Relaxed structures from a DFT study of Sc on Hf's site at the coherent twin boundary through the cations on (111) in HfN (Fm-3m)

They can include metastable forms and reference structures, such as a clean host or a free molecule. Learned potentials proposed many of the starting structures, and made any amorphous part.

A guest at one site (Hf125N126Sc), relaxed in r2SCAN:
252
Lattice="9.6 0 0 -4.8 8.3139 0 0 0 36.7369" pbc="T T T"
Hf 1.601 0.925 1.25
Hf 4.799 0.925 1.25
Hf -0.003 3.697 1.249
Hf 3.2 3.693 1.25
Hf 6.403 3.697 1.249
Hf -1.6 6.462 1.249
Hf 8 0.927 1.252
Hf 1.598 6.465 1.252
Hf 4.802 6.465 1.252
N 0.005 1.847 2.549
N 6.395 1.847 2.549
N 1.603 4.614 2.549
N 4.797 4.614 2.549
N -3.197 7.395 2.549
N -0.003 7.395 2.549
N 3.2 7.39 2.526
N 3.2 1.848 2.55
N -1.6 4.619 2.552
Hf 8 2.769 3.847
Hf 0.002 5.544 3.847
Hf 6.398 5.544 3.847
Hf 3.2 5.56 3.841
Hf 1.615 8.305 3.841
Hf 4.785 8.305 3.841
Hf 3.2 0.003 3.855
Hf 1.603 2.77 3.855
Hf 4.797 2.77 3.855
N 1.597 0.922 5.171
N 4.803 0.922 5.171
N 8 0.93 5.182
N -0.001 3.696 5.181
N 3.2 3.698 5.171
N 6.401 3.696 5.181
N -1.6 6.465 5.181
N 1.594 6.463 5.182
N 4.806 6.463 5.182
Hf 0.013 1.847 6.477
Sc 3.2 1.848 6.488
Hf 6.387 1.847 6.477
Hf -1.6 4.619 6.48
Hf 1.607 4.608 6.477
Hf 4.793 4.608 6.477
Hf -3.194 7.401 6.477
Hf -0.006 7.401 6.477
Hf 3.2 7.39 6.464
N 1.593 2.775 7.73
N 4.807 2.775 7.73
N 8 2.769 7.728
N 0.002 5.544 7.728
N 3.2 5.544 7.73
N 6.398 5.544 7.728
N -1.6 8.306 7.73
N 1.602 8.313 7.73
N 4.798 8.313 7.73
Hf 1.604 0.926 9.111
Hf 4.796 0.926 9.111
Hf 8 0.922 9.118
Hf -0.004 3.697 9.122
Hf 3.2 3.69 9.111
Hf 6.404 3.697 9.122
Hf -1.6 6.462 9.122
Hf 1.601 6.467 9.118
Hf 4.799 6.467 9.118
N 0.001 0.001 10.51
N 6.399 0.001 10.51
N 1.599 2.772 10.509
N 4.801 2.772 10.509
N 8 2.77 10.51
N 0.002 5.543 10.51
N 3.2 5.541 10.51
N 6.398 5.543 10.51
N -1.6 8.313 10.509
Hf 0 1.847 11.767
Hf 3.2 1.848 11.766
Hf 6.4 1.847 11.767
Hf -1.6 4.619 11.774
Hf 1.6 4.619 11.767
Hf 4.8 4.619 11.767
Hf -3.201 7.39 11.767
Hf 0.001 7.39 11.767
Hf 3.2 7.39 11.77
N 1.6 0.924 13.06
N 4.8 0.924 13.06
N 8 0.924 13.061
N 0.001 3.694 13.06
N 3.2 3.695 13.06
N 6.399 3.694 13.06
N -1.6 6.468 13.06
N 1.6 6.466 13.061
N 4.8 6.466 13.061
Hf 0 0 14.393
Hf 6.4 0 14.393
Hf -1.6 2.771 14.393
Hf 1.599 2.772 14.392
Hf 4.801 2.772 14.392
Hf -3.2 5.543 14.393
Hf 0 5.543 14.393
Hf 3.2 5.542 14.393
Hf -1.6 8.313 14.392
N 0 1.847 15.698
N 3.2 1.848 15.696
N 6.4 1.847 15.698
N -1.6 4.619 15.697
N 1.6 4.619 15.698
N 4.8 4.619 15.698
N -3.2 7.39 15.698
N 0 7.39 15.698
N 3.2 7.39 15.697
Hf 1.6 0.924 16.994
Hf 4.8 0.924 16.994
Hf 8 0.924 16.994
Hf 0 3.695 16.994
Hf 3.2 3.694 16.994
Hf 6.4 3.695 16.994
Hf -1.6 6.467 16.994
Hf 1.6 6.466 16.994
Hf 4.8 6.466 16.994
N 0 0 18.304
N 3.2 0 18.304
N 6.4 0 18.304
N -1.6 2.771 18.304
N 1.6 2.771 18.304
N 4.8 2.771 18.304
N -3.2 5.543 18.304
N 0 5.543 18.304
N 3.2 5.543 18.304
Hf 0 1.848 19.614
Hf 3.2 1.848 19.613
Hf 6.4 1.848 19.614
Hf -1.6 4.619 19.614
Hf 1.6 4.619 19.614
Hf 4.8 4.619 19.614
Hf -3.2 7.39 19.614
Hf 0 7.39 19.614
Hf 3.2 7.39 19.614
N 1.6 0.924 20.91
N 4.8 0.924 20.91
N 8 0.924 20.911
N 0 3.695 20.91
N 3.2 3.695 20.91
N 6.4 3.695 20.91
N -1.6 6.467 20.91
N 1.6 6.466 20.911
N 4.8 6.466 20.911
Hf 0 0 22.216
Hf 3.2 0 22.216
Hf 6.4 0 22.216
Hf -1.6 2.772 22.216
Hf 1.6 2.771 22.216
Hf 4.8 2.771 22.216
Hf -3.199 5.542 22.216
Hf -0.001 5.542 22.216
Hf 3.2 5.543 22.216
N 0 1.847 23.547
N 3.2 1.848 23.547
N 6.4 1.847 23.547
N -1.6 4.619 23.547
N 1.6 4.619 23.547
N 4.8 4.619 23.547
N -3.2 7.39 23.547
N 0 7.39 23.547
N 3.2 7.39 23.547
Hf 1.6 0.924 24.839
Hf 4.8 0.924 24.839
Hf 8 0.924 24.839
Hf 0 3.695 24.838
Hf 3.2 3.695 24.839
Hf 6.4 3.695 24.838
Hf -1.6 6.466 24.838
Hf 1.6 6.466 24.839
Hf 4.8 6.466 24.839
N 0 0 26.1
N 3.2 0 26.1
N 6.4 0 26.1
N -1.6 2.772 26.1
N 1.6 2.771 26.1
N 4.8 2.771 26.1
N -3.2 5.542 26.1
N 0 5.542 26.1
N 3.2 5.542 26.1
Hf 0 1.847 27.491
Hf 3.2 1.848 27.491
Hf 6.4 1.847 27.491
Hf -1.6 4.619 27.491
Hf 1.6 4.619 27.491
Hf 4.8 4.619 27.491
Hf -3.2 7.39 27.491
Hf 0 7.39 27.491
Hf 3.2 7.39 27.491
N 3.2 0 28.882
N 6.401 -0.001 28.88
N 9.599 -0.001 28.88
N -1.6 2.77 28.881
N 1.6 2.771 28.882
N 4.8 2.771 28.882
N -3.201 5.543 28.881
N 0.001 5.543 28.881
N 3.2 5.544 28.88
Hf 1.598 0.922 30.139
Hf 4.802 0.922 30.139
Hf 8 0.924 30.142
Hf -0.001 3.695 30.138
Hf 3.2 3.698 30.139
Hf 6.401 3.695 30.138
Hf -1.6 6.466 30.138
Hf 1.6 6.466 30.142
Hf 4.8 6.466 30.142
N 0.003 1.849 31.433
N 3.2 1.848 31.433
N 6.397 1.849 31.433
N -1.6 4.619 31.436
N 1.6 4.616 31.433
N 4.8 4.616 31.433
N -3.197 7.392 31.433
N -0.003 7.392 31.433
N 3.2 7.39 31.432
Hf 1.599 2.772 32.767
Hf 4.801 2.772 32.767
Hf 8 2.767 32.765
Hf 0.004 5.545 32.765
Hf 3.2 5.545 32.765
Hf 6.396 5.545 32.765
Hf -1.6 8.312 32.767
Hf 1.602 8.313 32.765
Hf 4.798 8.313 32.765
N 1.6 0.924 34.067
N 4.8 0.924 34.067
N 8 0.927 34.072
N -0.003 3.697 34.069
N 3.2 3.696 34.067
N 6.403 3.697 34.069
N -1.6 6.463 34.069
N 1.597 6.465 34.072
N 4.803 6.465 34.072
Hf 0.003 1.848 35.366
Hf 3.2 1.848 35.367
Hf 6.397 1.848 35.366
Hf -1.6 4.619 35.368
Hf 1.601 4.616 35.366
Hf 4.799 4.616 35.366
Hf -3.198 7.392 35.366
Hf -0.002 7.392 35.366
Hf 3.2 7.39 35.357
N 1.599 2.772 36.678
N 4.801 2.772 36.678
N 8 2.768 36.673
N 0.003 5.544 36.673
N 3.2 5.545 36.676
N 6.397 5.544 36.673
N -1.6 8.313 36.678
N 1.602 8.313 36.676
N 4.798 8.313 36.676

A guest at one site (Hf125N126Sc), relaxed in r2SCAN:
252
Lattice="9.6 0 0 -4.8 8.3139 0 0 0 36.7369" pbc="T T T"
Hf 0 3.702 1.243
Hf -1.594 6.463 1.243
Hf 1.594 6.463 1.243
Hf 1.596 0.921 1.255
Hf 4.8 0.926 1.251
Hf 8.004 0.921 1.255
Hf 3.202 3.694 1.251
Hf 6.398 3.694 1.251
Hf 4.8 6.471 1.255
N 0 1.844 2.549
N 3.199 1.847 2.545
N 6.401 1.847 2.545
N -1.598 4.62 2.542
N 1.598 4.62 2.542
N 4.8 4.62 2.545
N -3.203 7.392 2.549
N 0 7.388 2.542
N 3.203 7.392 2.549
Sc 0 0 3.847
Hf 3.198 -0.001 3.844
Hf 6.402 -0.001 3.844
Hf -1.599 2.77 3.844
Hf 1.599 2.77 3.844
Hf 4.8 2.771 3.85
Hf -3.2 5.544 3.844
Hf 0 5.543 3.847
Hf 3.2 5.544 3.844
N 1.599 0.923 5.176
N 4.8 0.927 5.18
N 8.001 0.923 5.176
N 0 3.692 5.176
N 3.202 3.694 5.18
N 6.398 3.694 5.18
N -1.603 6.468 5.176
N 1.603 6.468 5.176
N 4.8 6.468 5.176
Hf 0 1.845 6.468
Hf 3.206 1.851 6.478
Hf 6.394 1.851 6.478
Hf -1.599 4.619 6.467
Hf 1.599 4.619 6.467
Hf 4.8 4.612 6.478
Hf -3.203 7.392 6.468
Hf 0 7.389 6.467
Hf 3.203 7.392 6.468
N 0 0 7.727
N 3.199 0 7.725
N 6.401 0 7.725
N -1.6 2.771 7.725
N 1.6 2.771 7.725
N 4.8 2.771 7.738
N -3.2 5.543 7.725
N 0 5.543 7.728
N 3.2 5.543 7.725
Hf 1.599 0.923 9.118
Hf 4.8 0.924 9.119
Hf 8.001 0.923 9.118
Hf 0 3.695 9.117
Hf 3.2 3.695 9.119
Hf 6.4 3.695 9.119
Hf -1.6 6.466 9.117
Hf 1.6 6.466 9.117
Hf 4.8 6.467 9.118
N 0 0 10.508
N 3.2 0 10.508
N 6.401 0 10.508
N -1.6 2.771 10.508
N 1.6 2.771 10.508
N 4.8 2.771 10.511
N -3.2 5.543 10.508
N 0 5.543 10.508
N 3.2 5.543 10.508
Hf 0 1.848 11.771
Hf 3.2 1.847 11.772
Hf 6.4 1.847 11.772
Hf -1.6 4.619 11.771
Hf 1.6 4.619 11.771
Hf 4.8 4.619 11.772
Hf -3.2 7.39 11.771
Hf 0 7.39 11.771
Hf 3.2 7.39 11.771
N 1.6 0.924 13.062
N 4.8 0.924 13.062
N 8 0.924 13.062
N 0 3.695 13.062
N 3.2 3.695 13.062
N 6.4 3.695 13.062
N -1.6 6.466 13.062
N 1.6 6.466 13.062
N 4.8 6.467 13.062
Hf 0 0 14.392
Hf 3.2 0 14.392
Hf 6.4 0 14.392
Hf -1.6 2.771 14.392
Hf 1.6 2.771 14.392
Hf 4.8 2.771 14.393
Hf -3.2 5.542 14.392
Hf 0 5.543 14.393
Hf 3.2 5.542 14.392
N 0 1.848 15.699
N 3.2 1.847 15.699
N 6.4 1.847 15.699
N -1.6 4.619 15.699
N 1.6 4.619 15.699
N 4.8 4.619 15.699
N -3.2 7.39 15.699
N 0 7.39 15.699
N 3.2 7.39 15.699
Hf 1.6 0.924 16.995
Hf 4.8 0.924 16.994
Hf 8 0.924 16.995
Hf 0 3.695 16.995
Hf 3.2 3.695 16.994
Hf 6.4 3.695 16.994
Hf -1.6 6.466 16.995
Hf 1.6 6.466 16.995
Hf 4.8 6.466 16.995
N 0 0 18.305
N 3.2 0 18.305
N 6.4 0 18.305
N -1.6 2.772 18.305
N 1.6 2.772 18.305
N 4.8 2.771 18.305
N -3.2 5.542 18.305
N 0 5.543 18.305
N 3.2 5.542 18.305
Hf 0 1.847 19.615
Hf 3.2 1.847 19.615
Hf 6.4 1.847 19.615
Hf -1.6 4.619 19.615
Hf 1.6 4.619 19.615
Hf 4.8 4.619 19.615
Hf -3.2 7.39 19.615
Hf 0 7.39 19.615
Hf 3.2 7.39 19.615
N 1.6 0.924 20.911
N 4.8 0.924 20.911
N 8 0.924 20.911
N 0 3.695 20.911
N 3.2 3.695 20.911
N 6.4 3.695 20.911
N -1.6 6.466 20.911
N 1.6 6.466 20.911
N 4.8 6.466 20.911
Hf 0 0 22.217
Hf 3.2 0 22.217
Hf 6.4 0 22.217
Hf -1.6 2.771 22.217
Hf 1.6 2.771 22.217
Hf 4.8 2.771 22.217
Hf -3.2 5.543 22.217
Hf 0 5.543 22.217
Hf 3.2 5.543 22.217
N 0 1.848 23.548
N 3.2 1.848 23.548
N 6.4 1.848 23.548
N -1.6 4.619 23.548
N 1.6 4.619 23.548
N 4.8 4.619 23.548
N -3.2 7.39 23.548
N 0 7.39 23.548
N 3.2 7.39 23.548
Hf 1.6 0.924 24.839
Hf 4.8 0.924 24.839
Hf 8 0.924 24.839
Hf 0 3.695 24.839
Hf 3.2 3.695 24.839
Hf 6.4 3.695 24.839
Hf -1.6 6.466 24.839
Hf 1.6 6.466 24.839
Hf 4.8 6.466 24.839
N 0 0 26.101
N 3.2 0 26.101
N 6.4 0 26.101
N -1.6 2.771 26.101
N 1.6 2.771 26.101
N 4.8 2.771 26.101
N -3.2 5.543 26.101
N 0 5.543 26.101
N 3.2 5.543 26.101
Hf 0 1.847 27.492
Hf 3.2 1.847 27.491
Hf 6.4 1.847 27.491
Hf -1.6 4.619 27.492
Hf 1.6 4.619 27.492
Hf 4.8 4.619 27.491
Hf -3.2 7.39 27.492
Hf 0 7.39 27.492
Hf 3.2 7.39 27.492
N 0 0 28.883
N 3.2 0 28.882
N 6.4 0 28.882
N -1.6 2.771 28.882
N 1.6 2.771 28.882
N 4.8 2.771 28.882
N -3.2 5.542 28.882
N 0 5.543 28.883
N 3.2 5.542 28.882
Hf 1.601 0.924 30.14
Hf 4.8 0.924 30.14
Hf 7.999 0.924 30.14
Hf 0 3.695 30.139
Hf 3.2 3.695 30.14
Hf 6.4 3.695 30.14
Hf -1.6 6.466 30.139
Hf 1.6 6.466 30.139
Hf 4.8 6.465 30.14
N 0 1.848 31.434
N 3.199 1.847 31.434
N 6.401 1.847 31.434
N -1.601 4.618 31.433
N 1.601 4.618 31.433
N 4.8 4.62 31.434
N -3.2 7.39 31.434
N 0 7.391 31.433
N 3.2 7.39 31.434
Hf 0 0 32.766
Hf 3.2 0 32.766
Hf 6.4 0 32.766
Hf -1.6 2.772 32.766
Hf 1.6 2.772 32.766
Hf 4.8 2.771 32.765
Hf -3.2 5.542 32.766
Hf 0 5.543 32.766
Hf 3.2 5.542 32.766
N 1.6 0.924 34.069
N 4.8 0.926 34.07
N 8 0.924 34.069
N 0 3.693 34.069
N 3.202 3.694 34.07
N 6.398 3.694 34.07
N -1.602 6.468 34.069
N 1.602 6.468 34.069
N 4.8 6.466 34.069
Hf 0 1.848 35.367
Hf 3.198 1.847 35.369
Hf 6.402 1.847 35.369
Hf -1.599 4.619 35.362
Hf 1.599 4.619 35.362
Hf 4.8 4.621 35.369
Hf -3.2 7.39 35.367
Hf 0 7.389 35.362
Hf 3.2 7.39 35.367
N 0 0 36.676
N 3.2 -0.001 36.678
N 6.4 -0.001 36.678
N -1.599 2.771 36.678
N 1.599 2.771 36.678
N 4.8 2.771 36.673
N -3.2 5.543 36.678
N 0 5.543 36.666
N 3.2 5.543 36.678

A guest at one site (Hf125N126Sc), relaxed in r2SCAN:
252
Lattice="9.6 0 0 -4.8 8.3139 0 0 0 36.7369" pbc="T T T"
Hf 1.6 0.924 1.25
Hf 4.8 0.926 1.251
Hf 8 0.926 1.251
Hf -0.002 3.694 1.251
Hf 3.202 3.694 1.251
Hf 6.4 3.695 1.251
Hf -1.602 6.465 1.251
Hf 1.6 6.466 1.251
Hf 4.802 6.465 1.251
N 6.4 1.847 2.548
N -1.6 4.619 2.548
N 1.6 4.616 2.545
N 4.8 4.619 2.548
N -0.002 7.391 2.545
N 3.202 7.391 2.545
N 0.003 1.846 2.551
N 3.197 1.846 2.551
N -3.2 7.393 2.551
Hf 0.002 5.544 3.848
Hf 3.198 5.544 3.848
Hf 1.6 8.311 3.848
Hf 1.6 2.775 3.853
Hf 4.802 2.772 3.851
Hf 7.999 2.772 3.851
Hf 6.4 5.541 3.851
Hf -1.597 8.312 3.853
Hf 4.797 8.312 3.853
N 1.6 0.924 5.181
N 4.796 0.929 5.183
N 8.004 0.929 5.183
N -0.002 3.689 5.183
N 3.202 3.689 5.183
N 6.4 3.695 5.184
N -1.606 6.468 5.183
N 1.6 6.466 5.17
N 4.806 6.468 5.183
Hf 0.008 1.843 6.498
Hf 3.192 1.843 6.498
Hf 6.4 1.846 6.475
Hf -1.599 4.62 6.475
Hf 1.6 4.625 6.468
Hf 4.799 4.62 6.475
Hf -3.2 7.4 6.498
Hf 0.005 7.387 6.468
Hf 3.195 7.387 6.468
N -1.6 2.771 7.734
N 1.6 2.79 7.726
N 4.8 2.771 7.734
N -3.2 5.543 7.734
N 0.002 5.544 7.733
N 3.198 5.544 7.733
N -1.583 8.304 7.726
N 1.6 8.311 7.733
N 4.783 8.304 7.726
Sc 1.6 0.924 9.122
Hf 4.802 0.915 9.122
Hf 7.998 0.915 9.122
Hf 0.007 3.701 9.122
Hf 3.193 3.701 9.122
Hf 6.4 3.695 9.122
Hf -1.591 6.469 9.122
Hf 1.6 6.466 9.122
Hf 4.791 6.469 9.122
N -1.6 2.771 10.511
N 1.6 2.79 10.518
N 4.8 2.771 10.511
N -3.2 5.543 10.511
N 0.002 5.544 10.511
N 3.198 5.544 10.511
N -1.583 8.304 10.518
N 1.6 8.311 10.511
N 4.784 8.304 10.518
Hf 0.008 1.843 11.747
Hf 3.192 1.843 11.747
Hf -3.2 7.4 11.747
Hf 6.4 1.846 11.77
Hf -1.599 4.62 11.77
Hf 1.6 4.625 11.777
Hf 4.799 4.62 11.77
Hf 0.005 7.387 11.777
Hf 3.195 7.387 11.777
N 1.6 0.924 13.063
N 4.796 0.929 13.061
N 8.004 0.929 13.061
N -0.002 3.689 13.061
N 3.202 3.689 13.061
N 6.4 3.695 13.061
N -1.606 6.467 13.061
N 1.6 6.466 13.075
N 4.806 6.467 13.061
Hf -1.601 2.772 14.394
Hf 1.6 2.775 14.391
Hf 4.801 2.772 14.394
Hf -3.2 5.541 14.394
Hf 0.002 5.544 14.397
Hf 3.198 5.544 14.397
Hf -1.597 8.312 14.391
Hf 1.6 8.311 14.397
Hf 4.797 8.312 14.391
N 0.003 1.846 15.694
N 3.197 1.846 15.694
N 6.4 1.847 15.696
N -1.6 4.619 15.696
N 1.6 4.616 15.7
N 4.8 4.619 15.696
N -3.2 7.393 15.694
N -0.002 7.391 15.7
N 3.202 7.391 15.7
Hf 1.6 0.924 16.995
Hf 4.8 0.926 16.994
Hf 8 0.926 16.994
Hf -0.002 3.694 16.994
Hf 3.202 3.694 16.994
Hf 6.4 3.695 16.994
Hf -1.602 6.465 16.994
Hf 1.6 6.466 16.993
Hf 4.802 6.465 16.994
N -1.6 2.771 18.307
N 1.6 2.773 18.303
N 4.8 2.771 18.307
N -3.2 5.543 18.307
N 0.001 5.543 18.304
N 3.199 5.543 18.304
N -1.598 8.313 18.303
N 1.6 8.313 18.304
N 4.798 8.313 18.303
Hf 0.002 1.847 19.614
Hf 3.198 1.847 19.614
Hf 6.4 1.847 19.614
Hf -1.599 4.619 19.614
Hf 1.6 4.618 19.617
Hf 4.799 4.619 19.614
Hf -3.2 7.392 19.614
Hf -0.001 7.391 19.617
Hf 3.201 7.391 19.617
N 1.6 0.924 20.914
N 4.8 0.925 20.911
N 8 0.925 20.911
N -0.001 3.694 20.911
N 3.201 3.694 20.911
N 6.4 3.695 20.909
N -1.601 6.465 20.911
N 1.6 6.466 20.909
N 4.801 6.465 20.911
Hf 3.201 -0.001 22.215
Hf 9.599 -0.001 22.215
Hf -1.601 2.772 22.217
Hf 1.6 2.773 22.215
Hf 4.801 2.772 22.217
Hf -3.2 5.542 22.217
Hf 0.001 5.543 22.216
Hf 3.199 5.543 22.216
Hf 1.6 8.312 22.216
N 0.002 1.846 23.548
N 3.198 1.846 23.548
N 6.4 1.847 23.547
N -1.6 4.619 23.547
N 1.6 4.617 23.549
N 4.8 4.619 23.547
N -3.2 7.392 23.548
N -0.001 7.391 23.549
N 3.201 7.391 23.549
Hf 1.6 0.924 24.843
Hf 4.801 0.924 24.84
Hf 7.999 0.924 24.84
Hf -0.001 3.696 24.84
Hf 3.201 3.696 24.84
Hf 6.4 3.695 24.84
Hf -1.6 6.465 24.84
Hf 1.6 6.466 24.839
Hf 4.8 6.465 24.84
N 0 0 26.1
N 3.2 0 26.1
N 6.4 -0.001 26.1
N -1.6 2.771 26.1
N 1.6 2.772 26.1
N 4.8 2.771 26.1
N -3.2 5.542 26.1
N 0.001 5.543 26.1
N 3.199 5.543 26.1
Hf 0 1.848 27.491
Hf 3.2 1.848 27.491
Hf 6.4 1.847 27.491
Hf -1.6 4.619 27.491
Hf 1.6 4.619 27.491
Hf 4.8 4.619 27.491
Hf -3.2 7.39 27.491
Hf 0 7.39 27.491
Hf 3.2 7.39 27.491
N 0 0 28.882
N 3.2 0 28.882
N 6.4 -0.001 28.881
N -1.6 2.771 28.881
N 1.6 2.772 28.882
N 4.8 2.771 28.881
N -3.2 5.542 28.881
N 0.001 5.543 28.881
N 3.199 5.543 28.881
Hf 1.6 0.924 30.139
Hf 4.801 0.924 30.142
Hf 7.999 0.924 30.142
Hf -0.001 3.696 30.142
Hf 3.201 3.696 30.142
Hf 6.4 3.695 30.142
Hf -1.6 6.465 30.142
Hf 1.6 6.466 30.143
Hf 4.8 6.465 30.142
N 0.002 1.846 31.434
N 3.198 1.846 31.434
N 6.4 1.847 31.435
N -1.6 4.619 31.435
N 1.6 4.618 31.433
N 4.8 4.619 31.435
N -3.2 7.392 31.434
N -0.001 7.391 31.433
N 3.201 7.391 31.433
Hf 3.201 -0.001 32.767
Hf 9.599 -0.001 32.767
Hf -1.601 2.772 32.765
Hf 1.6 2.773 32.767
Hf 4.801 2.772 32.765
Hf -3.2 5.542 32.765
Hf 0.001 5.543 32.766
Hf 3.199 5.543 32.766
Hf 1.6 8.312 32.766
N 1.6 0.924 34.068
N 4.8 0.925 34.071
N 8 0.925 34.071
N -0.001 3.694 34.071
N 3.201 3.694 34.071
N 6.4 3.695 34.072
N -1.601 6.466 34.071
N 1.6 6.466 34.073
N 4.801 6.466 34.071
Hf 0.002 1.847 35.368
Hf 3.198 1.847 35.368
Hf 6.4 1.847 35.367
Hf -1.599 4.619 35.367
Hf 1.6 4.618 35.365
Hf 4.799 4.619 35.367
Hf -3.2 7.392 35.368
Hf -0.001 7.391 35.365
Hf 3.201 7.391 35.365
N -1.6 2.771 36.675
N 1.6 2.773 36.678
N 4.8 2.771 36.675
N -3.2 5.542 36.675
N 0.001 5.543 36.677
N 3.199 5.543 36.677
N -1.598 8.313 36.678
N 1.6 8.313 36.677
N 4.798 8.313 36.678
